Calculations on orthorhombic Au2Rb2Se4Zr (C222, No. 21) with hybrid DFT (HSE06) yield a calculated bandgap energy of 1.77 eV.

With hybrid DFT (HSE06), we obtain for TcCl3 (C2/m) a calculated bandgap energy of 1.76 eV.

Calculations on monoclinic GeH2I2 (C2/m, No. 12) with r2SCAN+rVV10 yield a calculated bandgap energy of 2.37 eV.

With hybrid DFT (HSE06), we obtain for monoclinic K2O12Os3Ti (C2, No. 5) a calculated bandgap energy of 0.93 eV.